Computed values

Within PBE, TaPtGe (space group No. 129) is found to have a formation energy of -0.31 eV per atom.
Within GLLB-SC, w-BN (space group P63mc) (+1.6% biaxial strain in the (11-20) plane, other dimensions held) is found to have a hole mass (harmonic mean over directions) of 0.834 m_e.
Within r2SCAN, magnesium titanate (space group No. 148) (at the lattice parameters of MgSnO$_3$) is found to have a calculated band gap of 3.85 eV. As measured, unstrained MgTiO3 (geikielite, R-3) has a band gap of 3.7 eV.
Within PBE, Ti$_2$HfCN$_2$ (space group No. 156) is found to have a formation energy of -1.47 eV per atom.
Within r2SCAN, Cs$_2$PbGeI$_6$ (space group No. 225) (remark: without LO-TO splitting) is found to have a highest zone-center phonon frequency of 124 cm⁻¹.
Within r2SCAN, Mn$_2$OSe (space group No. 166) is found to have a largest spin moment on one atom of 4.241 μB.
Within PBE, CrAl$_3$O$_6$ (space group No. 146) is found to have a density of 4.196 g/cm³, a mean distance to the nearest neighbour of 1.886 Å, a lattice constant a of 4.867 Å, a lattice constant c of 13.25 Å and a mean distance from the Cr site to its 6 nearest neighbours of 2.000 Å.
Within LDA, ScInN$_2$ (space group No. 123) (remark: doubtful) is found to have a mean electron effective mass of 0.11 electron masses.